First-principles data

DFT-PBEsol run on Ni3TiSi4 (Pmc2_1) finished: density of states within about 0.4 eV of the Fermi level = 0.438 states/eV per atom
DFT-HSE06 run on Ti2Te(100) surface (I4/mmm), 8.7 Å film (remark: doubtful: it includes the strain energy of another functional's geometry) finished: surface energy = 1.5 J/m2
DFT-HSE06 run on Y6BSe3S2(010) surface (C2/m), 11.7 Å film finished: density of states within about 0.2 eV of the Fermi level = 0.394 states/eV per atom
DFT-r2SCAN run on PdIrSr4 (C2/c) finished: density of states within about 0.4 eV of the Fermi level = 0.483 states/eV per atom
DFT-r2SCAN run on AuCu5Sn4Bi2 (P3m1), Sb substituting for Bi (next to 6 Cu), 1 in 6 finished: substitution energy = -0.3 eV
SCAN0 run on Zn5S2SeTe2 (Cm), neutral selenium self-interstitial, 30-atom cell finished: computed widest gap near the Fermi level = 2.991 eV, computed gap between filled and empty levels = 2.991 eV
revTPSS run on MnSbS2Br (C2/m) finished: computed widest gap near the Fermi level = 0.845 eV, computed gap between filled and empty levels = 0.845 eV
DFT-r2SCAN run on CuTi10Sb5 (C2), neutral copper on the titanium site (6-fold site), 32-atom cell finished: density of states within about 0.4 eV of the Fermi level = 0.856 states/eV per atom
mBEEF run on L21 AlCo2Ta, strontium substituting for tantalum, 1 in 8 finished: density of states within about 0.4 eV of the Fermi level = 0.321 states/eV per atom, spin polarisation near the Fermi level = 70.08 %, net spin moment of the cell = 13 μB, largest spin moment on one atom = 1.107 μB
r2SCAN+D3(BJ)-ATM+SOC run on PtLa2As2(10-10) surface (P6_3/mmc), 7.5 Å film finished: work function = 3.1 eV
DFT-r2SCAN run on PdY2Ge(010) surface (Amm2), 3.9 Å film finished: electron affinity = 1.9 eV
DFT-HSE06 run on Rh2IrTi3(110) surface (P4/mmm), 8.2 Å film finished: work function = 4.4 eV